[PBE0-D3(BJ)] gaseous PdCp(allyl): dipole moment = 1.22 D, E(HOMO) = -5.47 eV, calculated energy difference between the LUMO and the HOMO = 4.35 eV, E_ZPVE = 405.0 kJ/mol, standard-state entropy at 298 K = 392 J/(mol K), harmonic frequency of the strongest IR band = 784 1/cm
[PBE0-D3(BJ)] gaseous Ru(CO)4(NCMe), NCMe: acetonitrile: dipole moment = 7.34 D, E(HOMO) = -6.16 eV, calculated energy difference between the LUMO and the HOMO = 5.01 eV, E_ZPVE = 210.5 kJ/mol, standard-state entropy at 298 K = 498 J/(mol K), harmonic frequency of the strongest IR band = 2066 1/cm
[PBE0-D3(BJ)] gaseous SbH2(vinyl): dipole moment = 0.66 D, E(HOMO) = -7.20 eV, calculated energy difference between the LUMO and the HOMO = 6.69 eV, E_ZPVE = 145.0 kJ/mol, standard-state entropy at 298 K = 305 J/(mol K), harmonic frequency of the strongest IR band = 1947 1/cm
[ωB97X-D3(BJ)] gaseous Pt(CH2CHCH2)(CH3): dipole moment = 2.47 D
[ωB97X-D3(BJ)] gaseous Pt(SiCl2CH3)(CH3)(cod), cod: 1,5-cyclooctadiene: dipole moment = 6.28 D
[PBE0-D3(BJ)] gaseous As(OEt)3: dipole moment = 1.46 D, E(HOMO) = -7.42 eV, calculated energy difference between the LUMO and the HOMO = 7.23 eV, E_ZPVE = 556.2 kJ/mol, standard-state entropy at 298 K = 501 J/(mol K), harmonic frequency of the strongest IR band = 1093 1/cm
[ωB97M-V without VV10//ωB97X-D3(BJ)] gaseous SnH3Br, name: bromotrihydridotin: dipole moment = 2.27 D
[ωB97X-D3(BJ)] gaseous RhH2I(CO)3: dipole moment = 4.13 D
[PBE0-D3(BJ)] gaseous Zr(NMe2)4(AsH3): dipole moment = 0.17 D, E(HOMO) = -5.74 eV, calculated energy difference between the LUMO and the HOMO = 5.34 eV, E_ZPVE = 912.7 kJ/mol, standard-state entropy at 298 K = 722 J/(mol K), harmonic frequency of the strongest IR band = 984 1/cm
[ωB97X-D3(BJ)] gaseous RuO(SiH3)F3 (remark: a species has a lower, rearranged form): dipole moment = 4.02 D
[ωB97M-V without VV10//ωB97X-D3(BJ)] gaseous RuF3(OH), name: trifluoro(hydroxo)ruthenium (remark: a ground state's spin is unsure): dipole moment = 2.33 D
[PBE0-D3(BJ)] gaseous TiCl3(NMe2): dipole moment = 4.05 D, E(HOMO) = -7.63 eV, calculated energy difference between the LUMO and the HOMO = 4.79 eV, E_ZPVE = 226.4 kJ/mol, standard-state entropy at 298 K = 433 J/(mol K), harmonic frequency of the strongest IR band = 482 1/cm
[ωB97M-V without VV10//ωB97X-D3(BJ)] gaseous Rh(PF3)2, name: bis(trifluorophosphine)rhodium: dipole moment = 3.12 D
[PBE0-D3(BJ)] gaseous SnF (remark: spin-orbit coupling is treated only roughly): dipole moment = 2.61 D, E(HOMO) = -4.91 eV, calculated energy difference between the LUMO and the HOMO = 1.87 eV, E_ZPVE = 3.5 kJ/mol, standard-state entropy at 298 K = 242 J/(mol K), harmonic frequency of the strongest IR band = 578 1/cm
[PBE0-D3(BJ)] gaseous [HfI4]2: dipole moment = 1.36 D, E(HOMO) = -7.45 eV, calculated energy difference between the LUMO and the HOMO = 3.94 eV, E_ZPVE = 14.2 kJ/mol, standard-state entropy at 298 K = 691 J/(mol K), harmonic frequency of the strongest IR band = 200 1/cm
[ωB97X-D3(BJ)] gaseous VH(SiH3O)Cl3: dipole moment = 2.57 D
[ωB97X-D3(BJ)] gaseous MoO(OSi(OSiH3)3)(CH3O)Br2: dipole moment = 3.30 D
[ωB97X-D3(BJ)] gaseous MoCl(CO)2(NO): dipole moment = 0.83 D
[PBE0-D3(BJ)] gaseous AuMe(CO): dipole moment = 1.65 D, E(HOMO) = -7.47 eV, calculated energy difference between the LUMO and the HOMO = 5.61 eV, E_ZPVE = 114.2 kJ/mol, standard-state entropy at 298 K = 311 J/(mol K), harmonic frequency of the strongest IR band = 2217 1/cm
[PBE0-D3(BJ)] gaseous SiH3(NsBu2): dipole moment = 1.30 D, E(HOMO) = -6.19 eV, calculated energy difference between the LUMO and the HOMO = 5.99 eV, E_ZPVE = 728.0 kJ/mol, standard-state entropy at 298 K = 487 J/(mol K), harmonic frequency of the strongest IR band = 971 1/cm
[scalar-relativistic r²SCAN] an isolated pair of neutral K and Ge atoms, lowest electronic state found, positive if the Ge end is positive: dipole moment μ at an interatomic distance of 0.2 Å = 0.08 D, dipole moment μ at an interatomic distance of 0.25 Å = -0.81 D, dipole moment μ at an interatomic distance of 0.3 Å = -2.82 D, dipole moment μ at an interatomic distance of 0.35 Å = -3.78 D, dipole moment μ at an interatomic distance of 0.4 Å = -4.88 D, dipole moment μ at an interatomic distance of 0.45 Å = -4.35 D
[scalar-relativistic r²SCAN] isolated system of one neutral nickel atom and one neutral arsenic atom, lowest state found, a positive value means As is the positive end of the dipole: dipole moment μ at an interatomic distance of 2 Å = -2.46 D
[PBE0-D3(BJ)] gaseous Sn(NH2)3(NMe2): dipole moment = 0.64 D, E(HOMO) = -5.96 eV, calculated energy difference between the LUMO and the HOMO = 5.20 eV, E_ZPVE = 414.6 kJ/mol, standard-state entropy at 298 K = 453 J/(mol K), harmonic frequency of the strongest IR band = 526 1/cm
[scalar-relativistic r²SCAN] isolated system of one neutral strontium atom and one neutral rhenium atom, lowest state found, a positive value means Re is the positive end of the dipole: dipole moment μ at an interatomic distance of 0.35 Å = -2.09 D, dipole moment μ at an interatomic distance of 0.4 Å = -3.21 D, dipole moment μ at an interatomic distance of 0.45 Å = -1.80 D, dipole moment μ at an interatomic distance of 0.5 Å = -0.51 D, dipole moment μ at an interatomic distance of 0.6 Å = 1.39 D, dipole moment μ at an interatomic distance of 0.7 Å = 1.20 D